The reaction As-Se + HCl → As-Cl + H-Se of one molecule with one As-Se bond in amorphous As2Se3 (at one 2.41 Å bond picked as typical, with the attacked As bonded to 3 Se, and the leaving Se to 2 As at an angle of 93° to the bond, in the product) was studied in r2SCAN+rVV10 (remark: a learned potential made the glass), where its attacked-As Bader charge equals 0.68 e, its Bader charge of the leaving selenium equals -0.06 e, its Bader charge of the chlorine from the molecule equals -0.52 e and its q_Bader(transferred H) equals -0.06 e.